Computed values

Compound  Symmetry  Functional  Volume [Å³ per atom]
In6TeO12  R-3, #148  DFT (r2SCAN)  12